Task: estimate the r²SCAN result for La3Ni2Zn2 (C2/m).
Answer: average Bader volume per La atom 25.3 Å^3, average Bader volume per Ni atom 18.9 Å^3 and average Bader volume per Zn atom 25.7 Å^3